Calculated properties

Formula & Space group & Method & Result \\
\hline
Ra$_{2}$Cu$_{2}$CmNbO$_{8}$ & P4/mmm & r2SCAN shifted to the HSE06 gap & calculated absorption onset relative to the band gap 0.02 eV; direct absorption onset at α = 10 μm⁻¹ 2.68 eV; direct absorption coefficient at 589 nm 0.00 per μm; η$_{max}$ of an ideal 0.5 μm thick solar cell (direct transitions only) 17.7 % \\
Li3BN2 & P21/c & r2SCAN & calculated lowest direct bandgap 4.15 eV \\
TiNbSnB & P$\bar{6}$m2 & r2SCAN & N(E$_{F}$) including spin-orbit coupling 0.35 per eV per atom \\
YScIr$_{2}$ & Fm$\bar{3}$m & r2SCAN & E$_{f}$ -0.9 eV per atom \\
ScAu$_{2}$Al$_{2}$ & I4/mmm & r2SCAN & optical dielectric constant (real part, 633 nm) -1.9; absorptive part ε$_{2}$ of the complex permittivity for 633 nm light 18 \\
Cs4FeO4 & P21/c & r2SCAN+U & m*$_{h}$,∥c 35 m₀ \\
Zr$_{2}$CoBi & P2$_{1}$/m & r2SCAN & per-atom electron population of the occupied Bi(6p) states 3.7; DOS-weighted average of E − E$_{F}$ over occupied Bi 6p states -3.42 eV \\
Mo$_{2}$Ga$_{3}$Al$_{4}$ & C2/m & r2SCAN & L* (CIELAB colour) 75; CIELAB a* 0.00; CIELAB b* -3; chroma (C*$_{ab}$) 3 \\
K$_{2}$SiO$_{2}$(NH$_{2}$)$_{2}$ & P2$_{1}$/c & r2SCAN & Pugh's ductility index (B/G) 1.61; v$_{l}$ 4.97 km s⁻¹; shear sound velocity 2.90 km s⁻¹; mean sound velocity v$_{m}$ 3.22 km s⁻¹; Debye temperature θ$_{D}$ 426 K; κ$_{ph}$,min 1.2 W m-1 K-1 \\
Ni$_{6}$B$_{2}$P & Immm & r2SCAN & optical dielectric constant (real part, 633 nm) -2.9; absorptive part ε$_{2}$ of the complex permittivity for 633 nm light 18 \\
K$_{2}$Pa$_{2}$O$_{5}$F$_{2}$ & I4/mmm & HSE06 & calculated electronic band gap 4.7 eV \\
Ra$_{2}$OsO$_{4}$ & I4/mmm & r2SCAN & unsigned on-site spin magnetic moment (Os, w/ SOC) 0.78 μB \\
Ti2Te3S & Pm & HSE06 & calculated band gap including spin-orbit coupling 0.00 eV \\
CeLa2Cs2Se6 & C2/m, No. 12 & r2SCAN+rVV10 & stiffness coefficient c$_{44}$ 12.5 GPa; stiffness coefficient c$_{55}$ 12.4 GPa; stiffness coefficient c$_{66}$ 19.5 GPa; stiffness coefficient c$_{15}$ -6.0 GPa; stiffness coefficient c$_{25}$ 5.1 GPa; stiffness coefficient c$_{35}$ -0.8 GPa \\
BaNiGa$_{6}$ & P4/mmm & r2SCAN & E$_{f}$ -0.4 eV per atom \\
CaCuF6 & R-3m & r2SCAN & NN Cu–F separation 1.82 Å; NN Ca–F separation 2.50 Å \\